Formula	Space group	Theory	Plasma frequency [eV]	Rms Fermi velocity [×10⁵ m/s]	Resistivity times mean free path [×10⁻¹⁶ Ω m²]	Lowest plasma frequency [eV]	Highest plasma frequency [eV]	Resistivity times mean free path along best axis [×10⁻¹⁶ Ω m²]
YV₂Ge₂	#139	r2SCAN	2.90	3.68	22.7	1.33	3.43	16.8